DFT results

Ag5MgSc4(101) surface (#123), 9.8 Å thin film by HSEsol (remark: doubtful: it includes the strain energy of another functional's geometry) -> surface energy σ 1.51 J/m2
BiIn3Se6(010) surface (#11), 8.3 Å thin film by MACE-MPA-0+D3(BJ) (machine-learned potential) -> surface energy σ 0.46 J/m2
SSe2Zn3(010) surface (#9), 11.8 Å thin film by PBEsol -> surface energy σ 0.46 J/m2
lutetium niobate (LuNbO4) (#12), (001) facet, 13.5 Å thin film by MACE-MPA-0 (machine-learned potential) -> surface energy σ 1.04 J/m2